[PBEsol+DMFT] MoN [P63/mmc], -0.5% uniaxial strain along [0001]: largest lasting moment of a d shell in the paramagnet = 0.078 μB, largest instantaneous moment of a d shell = 1.667 μB, mass enhancement of the quasiparticles = 1.112
[PBEsol+DMFT] cubic Nb6AlSn [Pm-3]: largest lasting moment of a d shell in the paramagnet = 0.163 μB, largest instantaneous moment of a d shell = 1.744 μB, mass enhancement of the quasiparticles = 1.131
[PBEsol+DMFT] orthorhombic SrRh2GeAs [Fmm2]: largest lasting moment of a d shell in the paramagnet = 0.067 μB, largest instantaneous moment of a d shell = 1.175 μB, mass enhancement of the quasiparticles = 1.083
[PBEsol+DMFT] hexagonal HfVCN [P-6m2]: largest lasting moment of a d shell in the paramagnet = 0.119 μB, largest instantaneous moment of a d shell = 1.739 μB, mass enhancement of the quasiparticles = 1.202
[PBEsol+DMFT] monoclinic MnSnS4 [P2/m]: largest lasting moment of a d shell in the paramagnet = 3.105 μB, largest instantaneous moment of a d shell = 3.345 μB
[PBEsol+DMFT] orthorhombic Sr2CoIrIn4 [Amm2]: largest lasting moment of a d shell in the paramagnet = 0.536 μB, largest instantaneous moment of a d shell = 1.456 μB, mass enhancement of the quasiparticles = 1.399
[PBEsol+DMFT] monoclinic Au2CrInO4 [C2/m] (remark: not the ground state): largest lasting moment of a d shell in the paramagnet = 2.951 μB, largest instantaneous moment of a d shell = 3.083 μB
[PBEsol+DMFT] orthorhombic WMoIrPt [Pmmm]: largest lasting moment of a d shell in the paramagnet = 0.141 μB, largest instantaneous moment of a d shell = 1.742 μB, mass enhancement of the quasiparticles = 1.071
[PBEsol+DMFT] WC-type molybdenum phosphide, +0.8% uniaxial strain along [1-100]: largest lasting moment of a d shell in the paramagnet = 0.100 μB, largest instantaneous moment of a d shell = 1.718 μB, mass enhancement of the quasiparticles = 1.092
[PBEsol+DMFT] TiSe [P63/mmc], -0.5% uniaxial strain along [0001]: largest lasting moment of a d shell in the paramagnet = 0.198 μB, largest instantaneous moment of a d shell = 1.653 μB, mass enhancement of the quasiparticles = 1.296
[PBEsol+DMFT] tetragonal Nb2Pt3 [I4/mmm], on the lattice of Hf2Pt3: largest lasting moment of a d shell in the paramagnet = 0.197 μB, largest instantaneous moment of a d shell = 1.730 μB, mass enhancement of the quasiparticles = 1.111
[PBEsol+DMFT] YNi2Al [P4/mmm]: largest lasting moment of a d shell in the paramagnet = 0.040 μB, largest instantaneous moment of a d shell = 0.983 μB, mass enhancement of the quasiparticles = 1.164
[PBEsol+DMFT] orthorhombic RhCu3 [Pmmm], on the lattice of AuCu3: largest lasting moment of a d shell in the paramagnet = 0.250 μB, largest instantaneous moment of a d shell = 1.180 μB, mass enhancement of the quasiparticles = 1.258
[PBEsol+DMFT] monoclinic Ta2CrMn2V [C2/m]: largest lasting moment of a d shell in the paramagnet = 0.720 μB, largest instantaneous moment of a d shell = 2.135 μB, mass enhancement of the quasiparticles = 1.540
[PBEsol+DMFT] cubic PdPtGe [F-43m]: largest lasting moment of a d shell in the paramagnet = 0.024 μB, largest instantaneous moment of a d shell = 0.748 μB, mass enhancement of the quasiparticles = 1.015
[PBEsol+DMFT] tetragonal CaNbP [P4/nmm], on the lattice of CaZrP: largest lasting moment of a d shell in the paramagnet = 0.123 μB, largest instantaneous moment of a d shell = 1.717 μB, mass enhancement of the quasiparticles = 1.064
[PBEsol+DMFT] tetragonal CoAlRuCu [I4/mmm]: largest lasting moment of a d shell in the paramagnet = 0.711 μB, largest instantaneous moment of a d shell = 1.586 μB, mass enhancement of the quasiparticles = 1.774
[PBEsol+DMFT] tetragonal TiNb2Mn3 [P4/mmm]: largest lasting moment of a d shell in the paramagnet = 0.245 μB, largest instantaneous moment of a d shell = 1.884 μB, mass enhancement of the quasiparticles = 1.350
[PBEsol+DMFT] A15 Nb3Au, +3% biaxial strain in the (111) plane, other dimensions held: largest lasting moment of a d shell in the paramagnet = 0.243 μB, largest instantaneous moment of a d shell = 1.771 μB, mass enhancement of the quasiparticles = 1.192
[PBEsol+DMFT] cubic Y3TiO [Pm-3m]: largest lasting moment of a d shell in the paramagnet = 1.002 μB, largest instantaneous moment of a d shell = 1.881 μB, mass enhancement of the quasiparticles = 1.487
[PBEsol+DMFT] Hf3NbC2N2 [P-6m2], on the lattice of Hf3ZrC2N2: largest lasting moment of a d shell in the paramagnet = 0.037 μB, largest instantaneous moment of a d shell = 1.592 μB, mass enhancement of the quasiparticles = 1.025
[PBEsol+DMFT] orthorhombic TiNbWAl [Cmm2]: largest lasting moment of a d shell in the paramagnet = 0.087 μB, largest instantaneous moment of a d shell = 1.740 μB, mass enhancement of the quasiparticles = 1.081
[PBEsol+DMFT] A15 Mo3Sn [Pm-3n]: largest lasting moment of a d shell in the paramagnet = 0.124 μB, largest instantaneous moment of a d shell = 1.768 μB, mass enhancement of the quasiparticles = 1.121
[PBEsol+DMFT] CoNiAl2 [Cm]: largest lasting moment of a d shell in the paramagnet = 0.146 μB, largest instantaneous moment of a d shell = 1.350 μB, mass enhancement of the quasiparticles = 1.304
[PBEsol+DMFT] tetragonal HfNbAs [P4/nmm]: largest lasting moment of a d shell in the paramagnet = 0.039 μB, largest instantaneous moment of a d shell = 1.697 μB, mass enhancement of the quasiparticles = 1.043
[PBEsol+DMFT] cubic TiNiCuAl [F-43m], at 8 GPa: largest lasting moment of a d shell in the paramagnet = 0.087 μB, largest instantaneous moment of a d shell = 1.632 μB, mass enhancement of the quasiparticles = 1.177
[PBEsol+DMFT] monoclinic TaRh [P2_1/m]: largest lasting moment of a d shell in the paramagnet = 0.000 μB, largest instantaneous moment of a d shell = 1.256 μB, mass enhancement of the quasiparticles = 1.037
[PBEsol+DMFT] rhombohedral HfCoGe2Si2 [R3m]: largest lasting moment of a d shell in the paramagnet = 0.036 μB, largest instantaneous moment of a d shell = 1.284 μB, mass enhancement of the quasiparticles = 1.062
[PBEsol+DMFT] Pd2Au [Immm]: largest lasting moment of a d shell in the paramagnet = 0.093 μB, largest instantaneous moment of a d shell = 0.670 μB, mass enhancement of the quasiparticles = 1.152
[PBEsol+DMFT] monoclinic Mg2Rh2Ge [C2/m]: largest lasting moment of a d shell in the paramagnet = 0.044 μB, largest instantaneous moment of a d shell = 1.051 μB, mass enhancement of the quasiparticles = 1.056
[PBEsol+DMFT] tetragonal CoIn2 [P4/mmm]: largest lasting moment of a d shell in the paramagnet = 0.226 μB, largest instantaneous moment of a d shell = 1.403 μB, mass enhancement of the quasiparticles = 1.407
[PBEsol+DMFT] tetragonal Ni7Al [I4/mmm], +0.75% biaxial strain in the (100) plane: largest lasting moment of a d shell in the paramagnet = 0.281 μB, largest instantaneous moment of a d shell = 1.041 μB, mass enhancement of the quasiparticles = 1.973